Computed values

Formula, Space group, System, Method, Remark, Result
hydroxylated (-111) surface of monoclinic HfO2 with 2.3 terminal and 2.3 bridging OH groups per nm², -, "surface O atom (bonded to H and Hf, and to Hf of the adsorbate; donating an H bond to O; 0.1 Å above the adsorbate-free surface's top heavy atom) beside intact adsorbed HfCp2Cl2, areal coverage of 0.76 per square nanometer", r²SCAN+rVV10, -, O–H bond length 0.98 Å; O–Hf bond length 2.15 Å; surface–adsorbate O–Hf bond length 2.11 Å; hydrogen-bond distance from the donated H to the O acceptor 1.82 Å
Cl at the Σ3 (111) symmetric tilt boundary about [1-10] in bcc W, -, "interstitial dopant, areal concentration 1.44×10¹⁸ m⁻²", r²SCAN + Landauer transport, this method missed its lab check on pure metals' clean boundaries; may not be converged, additional specific resistance due to the solute -0.23 fΩ m²; area-normalized resistance 1.24 fΩ m²; R̄ 51.3 %; G/A (Landauer) 0.4123 ×10¹⁵ S/m²
aluminium nitride (AlN), -, "B_Al-V_N, net spin moment: 0 μB for charge +1, 1 μB for charge 0", HSE06, such energies were too low in their lab check, "vertical emission energy for radiative electron capture at charge state +1 0.22 eV; E_opt (vertical), electron photoionization to the conduction band from charge 0 1.94 eV; Eem for hole capture at q = 0 (vertical, if radiative) 3.66 eV; Franck-Condon photoionization energy for hole release from charge +1 5.38 eV"
aqueous [Pb(C6H5O2)(H2O)2]⁺ ion, -, "distorted seesaw, singlet, ligand bound by 1 phenolic O and 1 phenolic OH, protonated at coordinated phenolic O; ligand, in any protonation state: catecholate", B3LYP-D4/C-PCM with no outer waters, -, highest ν_harm 3824 1/cm
monoclinic ZrO2, P21/c, "Ta on Zr's site next to interstitial H, charge 0", r2SCAN, such values missed their lab check, "initial-state O 1s core-level binding energy shift relative to the pristine crystal, averaged over 2 atoms at 3.0 Å from the defect center (lower value of 2 inequivalent site types at that distance) -0.04 eV; initial-state O 1s core-level binding energy shift relative to the pristine crystal for an atom 3.0 Å from the defect center (higher value of 2 inequivalent site types at that distance) 0.01 eV; initial-state O 1s core-level binding energy shift relative to the pristine crystal for an atom 3.5 Å from the defect center -0.01 eV; initial-state O 1s core-level binding energy shift relative to the pristine crystal for an atom 3.7 Å from the defect center 0.02 eV; initial-state O 1s core-level binding energy shift relative to the pristine crystal for an atom 4.4 Å from the defect center 0.10 eV"
sapphire (aluminium oxide), -, "In_Al, lowest-energy configuration for each charge state", HSEsol, not checked against measurements, "relaxation volume ΔV_rel of the +1 charge state, Fermi energy at the valence band edge 10.8 Å3; relaxation volume in charge state +1 with the Fermi level at the conduction band minimum 18.7 Å3"
N(CH3)2 adsorbed on Al-terminated γ-TiAl(110) precovered with 17.5 Al per nm², -, in-plane cell area 1.37 nm², rev-vdW-DF2, -, shortest N–Al bond length between adsorbate and surface 2.02 Å; r(C–H) within the adsorbate 1.10 Å; r(C–N) within the adsorbate 1.49 Å
amorphous In-Ga-O with In:Ga = 2:1, -, "O atom (bonded to 2 In and 2 Ga; 3.88 Å from the defect) at an O vacancy (charge 0; the missing O was bonded to 3 In; nearest metals In at 1.6 Å, In at 1.9 Å, In at 2.3 Å, In at 3.3 Å and In at 3.5 Å)", r2SCAN, such values missed their lab check; a learned potential made the glass, oxygen-17 quadrupolar coupling C_Q -1.21 MHz; EFG asymmetry parameter η 0.48
amorphous In-Ga-Zn-O (In:Ga:Zn = 1:2:1), -, "In atom (bonded to 5 O at 2.15 to 2.22 Å), melt-quench model no. 7, without defects", r2SCAN, "such values missed their lab check, which had only other elements; a learned potential made the glass", C_Q(¹¹⁵In) -161 MHz; EFG asymmetry parameter η 0.83
gaseous Te(OH)2, -, name: dihydroxotellurium, binary-encounter-Bethe (BEB) theory on G0W0 levels//ωB97X-D3(BJ), not checked against measurements, incident electron energy at maximum ionization cross section 72 eV
reaction Ni(CH2CHCH2)Cp(g) + 3 SiH3N(CH3)2(g) → NiSi2(s) + CpH(g) + SiH3CH2CHCH2(g) + 3 HN(CH3)2(g) + H2(g), -, -, ωB97M-V with measured sublimation enthalpies and rev-vdW-DF2's formation energy of the solid, this method missed its lab check, enthalpy change of the reaction at 298 K -1.74 eV
amorphous In-Ga-Zn-O (In:Ga:Zn = 1:4:1), -, "H atom (of a hydroxyl; nearest O at 0.966 and 2.35 Å; its O has Zn at 2.01 Å (which has 4 O), In at 2.16 Å (5 O)) at interstitial H (charge -1; as a hydroxyl; nearest metals Zn at 2.7 Å, In at 2.7 Å, In at 3.1 Å, Zn at 3.2 Å and Ga at 3.3 Å)", HSE06 on r²SCAN geometries, "such values missed their lab check, which had only other elements; a learned potential made the glass; metals trap two of the electrons, and in HSE06 such forms are almost never as stable as charge +1", ²H C_Q 0.303 MHz; EFG asymmetry parameter η 0.04
gallium mononitride (GaN), -, "Mg_Ga-Si_Ga, charge 0, C1 symmetry, local vibrational mode: the 9th highest of 9, in a phonon gap", r2SCAN, -, fractional contribution of the defect's silicon atom to the kinetic energy of the mode 0.42; KE(N)/KE(mode) for N at 1.79 Å from defect Si (higher ratio of 2 such atoms) 0.13; fractional contribution to the mode's kinetic energy from the smaller contributor of 2 nitrogen atoms 1.79 Å from the defect's silicon 0.06; mode kinetic energy fraction on N at 1.78 Å from the defect's Si 0.06; mode kinetic energy fraction on N at 1.74 Å from the defect's Si 0.03; polar angle θ of the displacement relative to c (defect Si) 10 deg
MoO2Cl2 on fluorinated h-La2O3(0001) (15.0 F/nm²), -, 0.83 intact molecules per nm², HSE06-D3//r²SCAN+rVV10, "not checked against measurements; one of several forms of this termination; the surface is metastable, as it has a lower form", "adsorption energy, negative when adsorption is favourable -1.20 eV"
4H-carborundum, -, "Sc_Si-Si_C, 4H polytype, charge +3, Cs symmetry, atom: the defect's Si, with 4 C, 1 Sc and 3 Si as neighbours", r2SCAN, -, "highest local vibrational mode (LVM) frequency with only this atom allowed to move 569 1/cm; ν̃_E (intermediate-stiffness axis, all other atoms fixed) 532 1/cm; Einstein wavenumber along the softest principal axis (all other atoms fixed) 479 1/cm"
Al(C2H5)2(hfac) adsorbed on Al/Cu-terminated θ-CuAl2(101), -, hfac: hexafluoroacetylacetonate, r²SCAN+rVV10//rev-vdW-DF2, the same calculation in rev-vdW-DF2 missed its lab check, "surface binding energy of the adsorbate, Eb (negative if bound) -2.09 eV; energy of formation from Al(s), CH4(g), H2O(g), HF(g) and H2(g) 9.63 eV"